Simulation summary

| Formula | Symmetry | Functional | Result |
|---|---|---|---|
| rhombohedral InYbBa3S6 | #167 | r2SCAN+rVV10 | mean Bader basin volume (Ba) 26.2 Å³; mean Bader basin volume (Yb) 15.5 Å³; mean Bader basin volume (In) 14.4 Å³; mean Bader basin volume (S) 30.0 Å³ |
| tetragonal Au7MgCa2 | #115 | r2SCAN | absorption of a small sphere in water (400 to 700 nm) 29 μm²/μm³; absorption of a small sphere in water (700 to 1350 nm) 6.2 μm²/μm³ |
| rhombohedral AlFe3Sc2 | #166 | r2SCAN | mean Bader charge (Sc) 1.43 e; mean Bader charge (Fe) -1.10 e; mean Bader charge (Al) 0.44 e |
| Rb4PtO4 | I4/m | HSE06 | calculated least direct gap 1.30 eV |
| tetragonal PtSmSi | #109 | r2SCAN | nearest neighbours (Pt–Si) 2.39 Å; nearest neighbours (Sm–Pt) 3.13 Å |
| monoclinic AmS2 | #14 | r2SCAN | formation energy -1.68 eV/atom |
| tetragonal Sn4Au3PtCa2 | #115 | r2SCAN | mean Bader charge (Ca) 1.48 e; mean Bader charge (Pt) -1.13 e; mean Bader charge (Au) -1.09 e; mean Bader charge (Sn) 0.36 e |
| orthorhombic Sn2In3Ag | #65 | r2SCAN | interband ε2 (3 eV) 5.8; interband ε2 (5 eV) 1.6 |